{"formula": "orthorhombic SrScNi", "sg": "Cmcm", "xc": "r²SCAN", "bulk modulus K [GPa]": 33}
{"formula": "Pr3CdN", "sg": "Pm-3m", "xc": "r²SCAN", "bulk modulus K [GPa]": 72}
{"formula": "orthorhombic Cu₂GaTe₃", "sg": "Imm2", "xc": "r²SCAN", "bulk modulus K [GPa]": 57}
{"formula": "orthorhombic Ag₂ZnGa", "sg": "Pmm2", "xc": "r²SCAN", "bulk modulus K [GPa]": 90}
{"formula": "cubic Hf₆Co₂₃", "sg": "Fm3̄m", "xc": "r²SCAN", "bulk modulus K [GPa]": 181}
{"formula": "orthorhombic Nb₂WMo", "sg": "Immm", "xc": "r²SCAN", "bulk modulus K [GPa]": 235}
{"formula": "rhombohedral Sc₂Fe₃Au", "sg": "R3̄m", "xc": "r²SCAN", "bulk modulus K [GPa]": 119}
{"formula": "trigonal Ti₉O₂N₄", "sg": "P3̄c1", "xc": "r²SCAN", "bulk modulus K [GPa]": 231}